DFT results

| formula | case | method | remark | bond length C-H [Å] | bond length C-N [Å] | bond length C-C [Å] | height above the adsorbate-free surface's top heavy atom [Å] |
|---|---|---|---|---|---|---|---|
| SiO2(101) (α-cristobalite, OSiMe3: 2.4 nm⁻², OH: 2.4 nm⁻²) | C atom (in a molecule with no bond to the surface; bonded to 2 H, N and C) of intact adsorbed BuNH2, surface coverage 0.61 nm⁻² | r²SCAN+rVV10 | one of several forms of this termination | 1.09 | 1.47 | 1.52 | -0.5 |